Calculations on Y3Au7Ga4 [C2/m] with r2SCAN yield a G of 31 GPa and a Young modulus of 85 GPa. Calculations on CoIn₆O₁₂ [#148] with HSE06 yield a calculated direct band gap of 0.40 eV. With Boltzmann equation in r2SCAN+rVV10, we obtain for MgAl₂SiN₄ [#31] (temperature: 300) a mean κ_lat at T = 300 K obtained by solving the phonon Boltzmann equation with r2SCAN force constants of 105.59 W/mK, a κ_lat along the lowest-conductivity axis (T = 300 K, BTE, r²SCAN) of 101.59 W/mK, a max-to-min anisotropy ratio of the phonon thermal conductivity at 300 K from r²SCAN BTE calculations of 1.08, an average relative linewidth ⟨Γ/ω⟩ at 300 K from the r2SCAN phonon Boltzmann equation of 0.28 % and a Wigner coherence term as a fraction of the total lattice thermal conductivity at 300 K (r2SCAN, Boltzmann transport) of 0.27 %. Calculations on the (01-18) surface of Ti3VC3N [R3m] with r2SCAN yield a γ_surf of 1.6 J/m^2. With r2SCAN+rVV10, we obtain for KLiZnS₂ [#119] an E_f of -1.3 eV/atom. With r2SCAN, we obtain for a (102)-oriented surface of ZrO₂ (zirconia) [#137] a γ_surf of 1.5 J/m^2. As measured, ZrO2 (tetragonal, P42/nmc) has a mean surface energy of 0.9 J/m² (nanostructure, surface enthalpy, nanocrystalline samples, area from XRD crystallite size, oxide melt solution calorimetry). With r2SCAN+rVV10, we obtain for zircon-type thorium germanate a G of 56 GPa and a Young modulus of 152 GPa. With r2SCAN, we obtain for YCuSi₂ [#12] a calculated band gap of 0.0 eV. Calculations on AgBi₂Se₃Cl [#12] with r2SCAN+rVV10 yield a mass per unit volume of 7.04 g/cm^3, a formation energy ΔE_cp relative to the most competing phases of 32 meV/atom and an atomization energy per atom of 3.04 eV/atom. Calculations on MgZn7O8 [P3m1] with r2SCAN yield an E_f of -1.8 eV/atom. With r2SCAN+rVV10, we obtain for a (001)-oriented surface of RaAg₂GeS₄ [#23] a γ_surf of 0.5 J/m^2. Calculations on NiHfF6 [R-3] with r2SCAN yield a maximum atomic magnetic moment μ_max of 1.74 μ_B, a saturation magnetization of 0.00 T and an energy of the lowest non-ferromagnetic order relative to the ferromagnetic state of -2 meV per magnetic atom.